At the r2SCAN level, w-AlN:Y with Y at 8.33% of cation sites ((0001) film at -2% biaxial strain, one quasi-random Al44Y4N48 cell, uniform polarization reversal through the layered hexagonal structure) shows a spontaneous polarization Ps (half the switched charge along c) of 136.8 μC/cm2. At the r2SCAN+rVV10 level, Pca2₁ ZrO2 with an uncompensated oxygen-vacancy concentration of 3.12% of the O sublattice ((001) film at +2% biaxial strain, Zr32O62 cell, uniform polarization reversal with the polar and spacer layers swapping roles) (remark: not checked against measurements; an electronic state is unsure) shows a spontaneous polarization Ps (half the switched charge along c) of 47.2 μC/cm2. At the LDA level, wurtzite ZnS with Mg on 8.33% of the cation sites (stress-free, one quasi-random Zn44Mg4S48 cell, uniform polarization reversal through the layered hexagonal structure) shows a spontaneous polarization Ps (half the switched charge along c) of 65.2 μC/cm2. According to PBEsol, Ga-doped wurtzite ZnO with Ga on 8.33% of cation sites and charge-compensating vacancies on 4.17% of cation sites (stress-free, one quasi-random Zn42Ga4O48 cell, uniform polarization reversal through the layered hexagonal structure) has a spontaneous polarization Ps (half the switched charge along c) of 84.5 μC/cm2. According to r2SCAN+rVV10, wurtzite BeO with Zn on 16.7% of the cation sites (stress-free, one quasi-random Be40Zn8O48 cell, uniform polarization reversal through the layered hexagonal structure) has a spontaneous polarization Ps (half the switched charge along c) of 115.7 μC/cm2, a mean displacement of the anion sublattice relative to the cation sublattice of 1.099 Å and an average dynamical charge per anion along the switching path of -1.98 e. According to LDA, w-GaN:Gd with Gd at 33.3% of cation sites ((0001) film at 0% biaxial strain, one quasi-random Ga32Gd16N48 cell, uniform polarization reversal through the layered hexagonal structure) has a spontaneous polarization Ps (half the switched charge along c) of 109.5 μC/cm2.